Relaxed structures from a DFT study of SiH3 adsorbed on Si-terminated tetragonal WSi2(112) precovered with 14.5 F per nm²

They can include metastable forms and reference structures, such as a clean host or a free molecule. Learned potentials proposed many of the starting structures, and made any amorphous part.

A slab (F18H3Si61W24), relaxed in rev-vdW-DF2 with the first 48 atoms held:
106
Lattice="12.8777 0 0 -3.2607 9.6582 0 0 0 25" pbc="T T F"
Si 3.079 3.092 6
Si 9.518 3.092 6
Si -0.154 6.311 6
Si 6.285 6.311 6
Si 3.051 9.531 6
Si 9.49 9.531 6
Si 5.51 2.3 6.67
Si 11.949 2.3 6.67
Si 2.276 5.519 6.67
Si 8.715 5.519 6.67
Si -0.957 8.739 6.67
Si 5.482 8.739 6.67
W 1.479 1.485 7.322
W 7.918 1.485 7.322
W 4.685 4.705 7.322
W 11.124 4.705 7.322
W 1.451 7.924 7.322
W 7.89 7.924 7.322
Si 3.887 0.671 7.973
Si 10.326 0.671 7.973
Si 0.654 3.89 7.973
Si 7.093 3.89 7.973
Si 3.86 7.109 7.973
Si 10.299 7.109 7.973
Si 3.085 3.098 8.643
Si 9.524 3.098 8.643
Si -0.148 6.317 8.643
Si 6.29 6.317 8.643
Si 3.057 9.537 8.643
Si 9.496 9.537 8.643
W 5.493 2.283 9.294
W 11.932 2.283 9.294
W 2.26 5.503 9.294
W 8.699 5.503 9.294
W -0.973 8.722 9.294
W 5.465 8.722 9.294
Si 1.462 1.468 9.946
Si 7.901 1.468 9.946
Si 4.668 4.688 9.946
Si 11.107 4.688 9.946
Si 1.435 7.907 9.946
Si 7.874 7.907 9.946
Si 3.893 0.676 10.616
Si 10.332 0.676 10.616
Si 0.66 3.896 10.616
Si 7.099 3.896 10.616
Si 3.866 7.115 10.616
Si 10.304 7.115 10.616
W 3.065 3.074 11.215
W 9.498 3.07 11.244
W 6.275 6.291 11.239
W 3.05 9.52 11.224
W -0.17 6.321 11.29
W 9.476 9.508 11.253
Si 5.468 8.702 11.876
Si 5.467 2.32 11.982
Si 8.706 5.417 12.047
Si 11.906 2.242 12.051
Si 2.243 5.502 12.05
Si -1.023 8.751 12.075
Si 1.526 1.508 12.545
Si 7.862 1.46 12.516
Si 11.105 4.683 12.527
Si 7.865 7.843 12.497
Si 1.492 7.967 12.55
Si 4.573 4.621 12.819
W 3.9 7.154 13.14
W 10.306 0.646 13.222
W 3.969 0.719 13.208
W 0.661 3.906 13.192
W 7.14 3.892 13.28
W 10.305 7.155 13.251
Si 3.014 3.055 13.826
Si 6.123 6.23 13.754
Si 3.043 9.511 13.767
Si -0.347 6.094 13.882
Si 8.842 2.39 14.46
Si 8.636 8.825 14.451
Si 5.312 8.967 14.508
H 3.044 6.931 14.765
F -0.144 2.662 14.946
F 0.619 7.018 14.89
Si 11.282 1.88 15.083
F 9.43 5.994 15.131
Si -1.603 8.542 15.125
F -0.139 9.367 15.078
F 6.042 2.989 15.166
F 10.41 3.364 15.286
F 0.826 0.293 15.427
Si 4.991 1.692 15.375
Si 8.04 5.109 15.391
Si 1.392 4.548 15.68
F 8.386 1.868 15.922
F 8.382 8.412 15.986
Si 3.188 6.031 16.052
F 7.027 6.191 16.079
F 5.283 8.679 16.092
H 4.531 5.418 16.21
F 5.84 0.66 16.295
F 4.068 2.305 16.529
F 0.095 5.072 16.517
F 11.341 1.438 16.605
F 1.731 3.244 16.567
F -1.523 7.872 16.564
F 8.429 4.324 16.722
H 2.962 7.113 17.053

A slab (F18H3Si61W24), relaxed in rev-vdW-DF2 with the first 48 atoms held:
106
Lattice="12.8777 0 0 -3.2607 9.6582 0 0 0 25" pbc="T T F"
Si 3.079 3.092 6
Si 9.518 3.092 6
Si -0.154 6.311 6
Si 6.285 6.311 6
Si 3.051 9.531 6
Si 9.49 9.531 6
Si 5.51 2.3 6.67
Si 11.949 2.3 6.67
Si 2.276 5.519 6.67
Si 8.715 5.519 6.67
Si -0.957 8.739 6.67
Si 5.482 8.739 6.67
W 1.479 1.485 7.322
W 7.918 1.485 7.322
W 4.685 4.705 7.322
W 11.124 4.705 7.322
W 1.451 7.924 7.322
W 7.89 7.924 7.322
Si 3.887 0.671 7.973
Si 10.326 0.671 7.973
Si 0.654 3.89 7.973
Si 7.093 3.89 7.973
Si 3.86 7.109 7.973
Si 10.299 7.109 7.973
Si 3.085 3.098 8.643
Si 9.524 3.098 8.643
Si -0.148 6.317 8.643
Si 6.29 6.317 8.643
Si 3.057 9.537 8.643
Si 9.496 9.537 8.643
W 5.493 2.283 9.294
W 11.932 2.283 9.294
W 2.26 5.503 9.294
W 8.699 5.503 9.294
W -0.973 8.722 9.294
W 5.465 8.722 9.294
Si 1.462 1.468 9.946
Si 7.901 1.468 9.946
Si 4.668 4.688 9.946
Si 11.107 4.688 9.946
Si 1.435 7.907 9.946
Si 7.874 7.907 9.946
Si 3.893 0.676 10.616
Si 10.332 0.676 10.616
Si 0.66 3.896 10.616
Si 7.099 3.896 10.616
Si 3.866 7.115 10.616
Si 10.304 7.115 10.616
W 9.49 3.077 11.232
W 6.282 6.287 11.226
W 3.052 9.533 11.244
W 9.466 9.514 11.25
W 3.079 3.086 11.285
W -0.159 6.309 11.294
Si 5.461 2.281 11.907
Si 5.478 8.649 11.969
Si 11.854 2.246 12.078
Si 8.647 5.441 12.084
Si 2.242 5.498 12.121
Si -1.011 8.727 12.053
Si 7.906 1.456 12.408
Si 1.453 1.452 12.504
Si 4.707 4.717 12.486
Si 11.082 4.694 12.523
Si 7.88 7.908 12.482
Si 1.528 7.932 12.564
W 3.951 0.704 13.146
W 3.973 7.098 13.147
W 0.663 3.888 13.225
W 10.297 7.178 13.24
W 10.248 0.659 13.275
W 7.061 3.813 13.279
Si 3.005 9.414 13.844
Si 2.855 2.843 13.867
Si -0.365 6.102 13.863
Si 5.575 5.685 14.524
Si 8.687 8.923 14.47
Si 5.559 2.187 14.575
Si 8.539 2.201 14.552
Si 5.212 8.89 14.691
F 0.563 7.061 14.86
F -0.178 2.667 14.965
F 3.798 3.585 15.044
F 9.537 5.977 15.045
Si 11.153 2.046 15.125
Si 8.109 5.104 15.089
Si -1.532 8.587 15.075
F -0.092 9.461 15.063
F 7.161 6.578 15.206
F 0.838 0.336 15.311
F 10.474 3.536 15.359
Si 1.329 4.61 15.7
F 2.457 5.728 15.918
F 8.501 8.518 16.024
F 8.361 2.015 16.143
F 5.199 5.403 16.068
F 5.526 1.953 16.164
F 0.02 5.098 16.504
F -1.481 7.968 16.537
F 11.236 1.503 16.619
F 1.776 3.36 16.605
F 8.12 4.714 16.627
Si 4.989 8.544 17.046
H 3.652 7.9 17.194
H 6.079 7.633 17.485
H 8.309 0.179 17.773

A slab (F18H3Si61W24), relaxed in rev-vdW-DF2 with the first 48 atoms held:
106
Lattice="12.8777 0 0 -3.2607 9.6582 0 0 0 25" pbc="T T F"
Si 3.079 3.092 6
Si 9.518 3.092 6
Si -0.154 6.311 6
Si 6.285 6.311 6
Si 3.051 9.531 6
Si 9.49 9.531 6
Si 5.51 2.3 6.67
Si 11.949 2.3 6.67
Si 2.276 5.519 6.67
Si 8.715 5.519 6.67
Si -0.957 8.739 6.67
Si 5.482 8.739 6.67
W 1.479 1.485 7.322
W 7.918 1.485 7.322
W 4.685 4.705 7.322
W 11.124 4.705 7.322
W 1.451 7.924 7.322
W 7.89 7.924 7.322
Si 3.887 0.671 7.973
Si 10.326 0.671 7.973
Si 0.654 3.89 7.973
Si 7.093 3.89 7.973
Si 3.86 7.109 7.973
Si 10.299 7.109 7.973
Si 3.085 3.098 8.643
Si 9.524 3.098 8.643
Si -0.148 6.317 8.643
Si 6.29 6.317 8.643
Si 3.057 9.537 8.643
Si 9.496 9.537 8.643
W 5.493 2.283 9.294
W 11.932 2.283 9.294
W 2.26 5.503 9.294
W 8.699 5.503 9.294
W -0.973 8.722 9.294
W 5.465 8.722 9.294
Si 1.462 1.468 9.946
Si 7.901 1.468 9.946
Si 4.668 4.688 9.946
Si 11.107 4.688 9.946
Si 1.435 7.907 9.946
Si 7.874 7.907 9.946
Si 3.893 0.676 10.616
Si 10.332 0.676 10.616
Si 0.66 3.896 10.616
Si 7.099 3.896 10.616
Si 3.866 7.115 10.616
Si 10.304 7.115 10.616
W 3.069 3.085 11.238
W 6.264 6.295 11.234
W 3.048 9.516 11.233
W 9.503 3.065 11.251
W -0.165 6.325 11.289
W 9.467 9.517 11.253
Si 5.434 8.666 11.933
Si 5.49 2.243 11.952
Si 2.263 5.495 11.998
Si -1.037 8.773 12.028
Si 11.907 2.229 12.084
Si 8.632 5.439 12.076
Si 7.874 7.895 12.442
Si 7.883 1.472 12.476
Si 11.067 4.665 12.48
Si 1.479 7.954 12.519
Si 1.496 1.521 12.564
Si 4.672 4.687 12.603
W 3.929 0.695 13.12
W 0.703 3.949 13.221
W 3.909 7.136 13.215
W 10.292 7.192 13.236
W 10.291 0.634 13.276
W 7.076 3.838 13.251
Si 3.07 3.03 13.784
Si -0.425 6.049 13.791
Si 2.642 9.204 14.191
Si 8.737 8.816 14.443
Si 8.774 2.241 14.539
Si 5.772 5.783 14.486
Si 5.444 8.718 14.548
Si 5.279 2.538 14.663
F -0.54 3.189 15.032
F 2.813 0.063 15.062
Si 11.652 1.661 15.106
Si 8.375 4.774 15.122
F 9.418 6.086 15.064
F 2.74 6.197 15.146
F 6.908 6.888 15.072
F 0.263 7.386 15.118
Si -1.239 8.257 15.051
F 0.285 0.949 15.308
F 9.75 3.724 15.4
Si 1.777 4.861 15.396
F 2.499 9.023 15.804
F 5.143 5.375 15.92
F 8.229 1.789 15.992
F 8.556 8.523 16.017
F 5.328 8.728 16.146
F 2.664 3.933 16.373
F 0.696 5.331 16.488
F 11.126 1.69 16.608
F 7.899 4.864 16.638
F -1.646 8.125 16.578
Si 5.078 2.203 17.028
H 3.796 1.47 17.23
H 6.229 1.382 17.479
H 5.067 3.526 17.701

A slab (F18H3Si61W24), relaxed in rev-vdW-DF2 with the first 48 atoms held:
106
Lattice="12.8777 0 0 -3.2607 9.6582 0 0 0 25" pbc="T T F"
Si 3.079 3.092 6
Si 9.518 3.092 6
Si -0.154 6.311 6
Si 6.285 6.311 6
Si 3.051 9.531 6
Si 9.49 9.531 6
Si 5.51 2.3 6.67
Si 11.949 2.3 6.67
Si 2.276 5.519 6.67
Si 8.715 5.519 6.67
Si -0.957 8.739 6.67
Si 5.482 8.739 6.67
W 1.479 1.485 7.322
W 7.918 1.485 7.322
W 4.685 4.705 7.322
W 11.124 4.705 7.322
W 1.451 7.924 7.322
W 7.89 7.924 7.322
Si 3.887 0.671 7.973
Si 10.326 0.671 7.973
Si 0.654 3.89 7.973
Si 7.093 3.89 7.973
Si 3.86 7.109 7.973
Si 10.299 7.109 7.973
Si 3.085 3.098 8.643
Si 9.524 3.098 8.643
Si -0.148 6.317 8.643
Si 6.29 6.317 8.643
Si 3.057 9.537 8.643
Si 9.496 9.537 8.643
W 5.493 2.283 9.294
W 11.932 2.283 9.294
W 2.26 5.503 9.294
W 8.699 5.503 9.294
W -0.973 8.722 9.294
W 5.465 8.722 9.294
Si 1.462 1.468 9.946
Si 7.901 1.468 9.946
Si 4.668 4.688 9.946
Si 11.107 4.688 9.946
Si 1.435 7.907 9.946
Si 7.874 7.907 9.946
Si 3.893 0.676 10.616
Si 10.332 0.676 10.616
Si 0.66 3.896 10.616
Si 7.099 3.896 10.616
Si 3.866 7.115 10.616
Si 10.304 7.115 10.616
W 3.047 3.075 11.211
W 9.496 3.068 11.245
W 3.045 9.518 11.227
W -0.175 6.33 11.283
W 6.29 6.3 11.308
W 9.482 9.508 11.251
Si 5.467 8.699 11.9
Si 5.456 2.296 11.962
Si 2.246 5.498 12.041
Si -1.017 8.773 12.047
Si 11.912 2.222 12.059
Si 8.681 5.424 12.052
Si 7.859 1.465 12.522
Si 11.072 4.661 12.476
Si 7.886 7.903 12.457
Si 1.5 1.528 12.558
Si 1.48 7.97 12.558
Si 4.563 4.605 12.749
W 3.903 7.147 13.149
W 3.943 0.733 13.202
W 0.646 3.923 13.19
W 10.315 7.18 13.244
W 10.324 0.637 13.254
W 7.108 3.857 13.253
Si 3.01 3.076 13.817
Si -0.394 6.029 13.786
Si 3.001 9.519 13.769
Si 6.048 6.106 13.899
Si 8.744 8.803 14.443
Si 8.896 2.278 14.511
Si 5.24 8.993 14.524
H 2.908 6.871 14.661
F -0.613 3.157 14.969
F 2.741 0.026 15.119
Si 11.652 1.613 15.109
F 6.044 2.966 15.12
Si 8.421 4.827 15.131
F 9.421 6.154 15.12
F 0.352 7.418 15.133
Si -1.209 8.179 15.085
F 6.812 6.779 15.211
F 0.282 0.929 15.326
Si 4.952 1.715 15.371
F 9.822 3.812 15.353
Si 1.48 4.548 15.646
Si 3.354 5.966 15.914
F 8.328 1.91 15.978
H 4.672 5.289 16.048
F 8.529 8.504 16.012
F 5.192 8.795 16.12
F 5.748 0.674 16.325
F 4.054 2.406 16.505
F 1.627 3.19 16.504
F 0.301 5.252 16.528
F 11.114 1.672 16.605
F 7.888 4.811 16.626
F -1.631 7.982 16.6
H 3.206 7.02 16.957

A slab (F18Si60W24), relaxed in rev-vdW-DF2 with the first 48 atoms held:
102
Lattice="12.8777 0 0 -3.2607 9.6582 0 0 0 25" pbc="T T F"
Si 3.079 3.092 6
Si 9.518 3.092 6
Si -0.154 6.311 6
Si 6.285 6.311 6
Si 3.051 9.531 6
Si 9.49 9.531 6
Si 5.51 2.3 6.67
Si 11.949 2.3 6.67
Si 2.276 5.519 6.67
Si 8.715 5.519 6.67
Si -0.957 8.739 6.67
Si 5.482 8.739 6.67
W 1.479 1.485 7.322
W 7.918 1.485 7.322
W 4.685 4.705 7.322
W 11.124 4.705 7.322
W 1.451 7.924 7.322
W 7.89 7.924 7.322
Si 3.887 0.671 7.973
Si 10.326 0.671 7.973
Si 0.654 3.89 7.973
Si 7.093 3.89 7.973
Si 3.86 7.109 7.973
Si 10.299 7.109 7.973
Si 3.085 3.098 8.643
Si 9.524 3.098 8.643
Si -0.148 6.317 8.643
Si 6.29 6.317 8.643
Si 3.057 9.537 8.643
Si 9.496 9.537 8.643
W 5.493 2.283 9.294
W 11.932 2.283 9.294
W 2.26 5.503 9.294
W 8.699 5.503 9.294
W -0.973 8.722 9.294
W 5.465 8.722 9.294
Si 1.462 1.468 9.946
Si 7.901 1.468 9.946
Si 4.668 4.688 9.946
Si 11.107 4.688 9.946
Si 1.435 7.907 9.946
Si 7.874 7.907 9.946
Si 3.893 0.676 10.616
Si 10.332 0.676 10.616
Si 0.66 3.896 10.616
Si 7.099 3.896 10.616
Si 3.866 7.115 10.616
Si 10.304 7.115 10.616
W 3.068 3.078 11.23
W 6.267 6.287 11.243
W 9.499 3.067 11.257
W -0.165 6.327 11.294
W 3.05 9.52 11.258
W 9.465 9.515 11.258
Si 5.504 2.246 11.87
Si 5.44 8.661 11.933
Si 8.643 5.447 12.049
Si 2.258 5.498 11.996
Si -1.037 8.768 12.012
Si 11.902 2.23 12.083
Si 7.875 7.891 12.447
Si 7.89 1.462 12.487
Si 11.062 4.664 12.486
Si 1.472 7.948 12.531
Si 1.484 1.512 12.559
Si 4.655 4.691 12.605
W 3.925 0.708 13.129
W 0.698 3.954 13.223
W 3.914 7.131 13.22
W 10.299 7.196 13.237
W 10.295 0.631 13.283
W 7.104 3.845 13.281
Si 3.011 3.055 13.772
Si -0.426 6.049 13.797
Si 2.687 9.222 14.142
Si 5.26 2.554 14.33
Si 8.753 8.823 14.438
Si 5.774 5.779 14.498
Si 8.771 2.21 14.557
Si 5.484 8.684 14.563
F -0.546 3.195 15.037
F 2.824 0.059 15.069
Si 11.657 1.663 15.109
F 9.432 6.101 15.078
F 6.882 6.916 15.089
F 0.271 7.383 15.147
Si -1.228 8.252 15.062
Si 8.424 4.77 15.17
F 2.746 6.198 15.165
F 0.295 0.958 15.302
Si 1.798 4.852 15.406
F 9.768 3.74 15.479
F 2.613 9.252 15.768
F 5.169 5.31 15.921
F 8.179 1.793 15.999
F 8.568 8.529 16.012
F 5.345 8.728 16.157
F 2.717 3.895 16.328
F 0.734 5.296 16.52
F 11.132 1.678 16.61
F -1.65 8.128 16.584
F 7.899 4.903 16.662
